DFT results

With transition-state theory on HSE06-D3(BJ)//r2SCAN+rVV10 (no better than guessing on published processes), we obtain for the initial uptake of SiCl4 with no inhibitor on Ge(100)-(2×1), with one H on each dimer atom versus amorphous SiO2 with 4.1 OH per nm² (precursor at 10 Pa) (remark: r2SCAN+rVV10 missed its lab check on sticking probabilities; first steps on ideal surfaces, not a film's selectivity; one patch of a glass that a learned potential made; the limits are for a further step that takes 1 s or no time; the reference surface relaxed to a lower form; the slab has a lower form; this approach missed its lab check on selectivity) a lower bound on log10 of the ratio of the uptake rate on H-terminated Ge to that on SiO2 at 400 °C of -4.9, a lower bound on log10 of the ratio of the uptake rate on H-terminated Ge to that on SiO2 at 500 °C of -4.1, a lower bound on log10 of the ratio of the uptake rate on H-terminated Ge to that on SiO2 at 600 °C of -3.5, an upper bound on log₁₀[r_uptake(H-terminated Ge)/r_uptake(SiO2)] at T = 400 °C of -2.6, an upper bound on log₁₀[r_uptake(H-terminated Ge)/r_uptake(SiO2)] at T = 500 °C of -2.1 and an upper bound on log₁₀[r_uptake(H-terminated Ge)/r_uptake(SiO2)] at T = 600 °C of -1.7.